First-principles data

crystal  symmetry  system  functional  result
Mn2FeNi  P4/mmm  -  PBEsol  density of states at the Fermi level 0.993 states/eV per atom; mean Fermi speed 2.311 10⁵ m/s; spin polarisation in the vicinity of the Fermi level 30.49 %; maximum local spin moment 2.709 Bohr magnetons
Lu2CoTiO6  Fm-3m  -  PBEsol  density of states at the Fermi level 0.235 states/eV per atom; spin polarisation in the vicinity of the Fermi level 84.35 %; maximum local spin moment 0.735 Bohr magnetons
Sc2Pb2CP2  P-6m2  -  PBE  density of states at the Fermi level 0.361 states/eV per atom
Sn4CuAu3  P-3m1  (0001)-plane biaxial strain: +2%, cell clamped out of plane  AM05  density of states at the Fermi level 0.344 states/eV per atom; E_strained − E_unstrained 9.828 meV per atom; mean in-plane normal stress in the tension-positive convention 3.351 GPa
TiMoS4  P-6m2  at 2 GPa  LDA  density of states at the Fermi level 0.300 states/eV per atom
W2AlN  P63/mmc  -  PBEsol  density of states at the Fermi level 0.486 states/eV per atom
SnReS2Se2  P3m1  ε_[11-20] = -2%, uniaxial  PBE+D3(BJ)  density of states at the Fermi level 0.474 states/eV per atom; E_strained − E_unstrained 1.349 meV per atom; uniaxial normal stress (compression negative) -1.402 GPa
Ti2AgCu  P4mm  (001)-plane biaxial strain: -0.75%  PBE  density of states at the Fermi level 0.605 states/eV per atom; mean Fermi speed 3.876 10⁵ m/s; E_strained − E_unstrained 0.649 meV per atom; mean in-plane normal stress in the tension-positive convention -0.901 GPa
AgAl  Pmmn  +2.4% biaxial strain in the (010) plane, other dimensions held  PBE  density of states at the Fermi level 0.260 states/eV per atom; E_strained − E_unstrained 10.77 meV per atom; mean in-plane normal stress in the tension-positive convention 3.998 GPa
HfReS2Se2  P3m1  -  LDA  density of states at the Fermi level 0.600 states/eV per atom
Sn2PI  Pmc21  -2.25% biaxial strain in the (100) plane  rev-vdW-DF2  density of states at the Fermi level 0.220 states/eV per atom; E_strained − E_unstrained 3.221 meV per atom; mean in-plane normal stress in the tension-positive convention -0.760 GPa
BaGa2  P6/mmm  in the CaGa2 lattice  WC  density of states at the Fermi level 1.311 states/eV per atom; mean Fermi speed 2.888 10⁵ m/s